| Formula | Space group | System | Theory | Remark | Lowest eigenvalue of the elastic dipole tensor in charge state 0 (positive for lattice expansion) [eV] | Intermediate eigenvalue of the elastic dipole tensor in charge state 0 (positive for lattice expansion) [eV] | P1 in the 0 charge state (elastic dipole principal values ordered P1 ≥ P2 ≥ P3, positive for dilatation of the crystal) [eV] |
|---|---|---|---|---|---|---|---|
| 3C-silicon carbide | F-43m, #216 | Si-site Co (Co_Si), energetically preferred configuration in each charge state | r2SCAN | not checked against measurements | -1.4 | -1.3 | 6.2 |